Computed values

Within TASK, interstitial-type O defect near the boundary of non-crystalline Al₂O₃ on non-crystalline In₃GaZn₂O₈ (z = 1.3 Å into a-Al₂O₃ (z = 0 at interface 1), nearest bonded atoms 2 O at q = +2 and 3 Al at q = -2) (remark: one site in one model; a metastable level in HSE06; the glass itself may hold the carrier; includes a wider rearrangement of the stack; the defect moves or rebonds away from this site; not converged with the cell's size; its depth differs with its charge; the same calculation in HSE06 missed its lab check) is found to have a defect level (0/-1) above EV of a-In₃GaZn₂O₈ of 0.50 eV. Within HISS, near-interface C_O in an a-HfO₂/a-In₃GaZn₂O₈ stack (at a depth of 6.4 Å in amorphous In₃GaZn₂O₈ from interface 2) (remark: one site in one model; one charge is only metastable; includes a wider rearrangement of the stack; the same calculation in HSE06 missed its lab check) is found to have a defect level (+6/+5) above EV of a-In₃GaZn₂O₈ of 4.73 eV.